1. m-ZrO2 (-111) slab in vacuum (P21/c, 6 cation layers), with 2 H2O taken up on each face, doped with 2 N for O and 1 O vacancy per 44 Å² cell, dopants in the second cation layer: LDA on r²SCAN+rVV10 geometries (remark: the same calculation in r2SCAN+rVV10 missed its lab check) energy of segregation from the center of the slab (negative if exothermic) -0.053 eV per N